DFT results

Task: estimate the r2SCAN+U result for ZnCoSnF₆ in No. 149.
Answer: incompressibility 77 GPa

Task: estimate the r²SCAN result for La₂Pd₆AsP in No. 59.
Answer: color coordinate L* 75, CIELAB red-green coordinate a* -1, CIELAB yellow-blue coordinate b* 6 and CIELAB chroma C* 6

Task: estimate the r²SCAN result for Pd₈Cu₂Si in No. 12.
Answer: zz component of the Cu electric-field-gradient tensor in its principal axis system 0.69 ×10²¹ V/m², quadrupole asymmetry parameter for copper 0.37, magnitude of the Cu quadrupole coupling constant 3.67 MHz, highest nuclear quadrupole resonance frequency of copper 1.88 MHz, zz component of the Si electric-field-gradient tensor in its principal axis system 3.96 ×10²¹ V/m² and quadrupole asymmetry parameter for silicon 0.21

Task: estimate the r²SCAN result for CaCr₂Al₁₀ in No. 129.
Answer: shear modulus μ 61.5 GPa, modulus of elasticity 148 GPa, Poisson coefficient 0.20, D_calc 3.18 g cm⁻³, bulk modulus under hydrostatic loading 83.6 GPa and universal elastic anisotropy (AU) 0.04

Task: estimate the r²SCAN result for BaZnSbF in No. 129.
Answer: magnitude of the Zn quadrupole coupling constant 3.75 MHz, highest nuclear quadrupole resonance frequency of zinc 1.13 MHz, zz component of the Sb electric-field-gradient tensor in its principal axis system -3.71 ×10²¹ V/m², quadrupole asymmetry parameter for antimony 0.00, magnitude of the Sb quadrupole coupling constant 48.8 MHz and highest nuclear quadrupole resonance frequency of antimony 14.6 MHz

Task: estimate the r2SCAN+rVV10 result for CsK2Ag2Cl7 in I4/mmm.
Answer: unscreened plasma frequency 2.46 eV, RMS Fermi velocity 5.85 ×10⁵ m/s, resistivity–mean free path product (ρλ) 48.1 ×10⁻¹⁶ Ω m², lowest free-carrier plasma energy 0.26 eV, maximum Drude plasma frequency 3.01 eV and resistivity × MFP along the best axis 32.2 ×10⁻¹⁶ Ω m²

Q: What does r2SCAN+rVV10 give for BiAuS₂ in No. 6?
A: The effective mass of holes at 4° to the ab-plane normal is 0.41 m0, the m*h,b is 3.0 m0 and the hole effective mass at 4 degrees from the crystallographic a direction is 5.4 m0.

Task: estimate the r2SCAN+rVV10 result for Rb3InPu3S8 in R-3m.
Answer: density of states at the Fermi energy including spin-orbit interaction 0.68 per eV per atom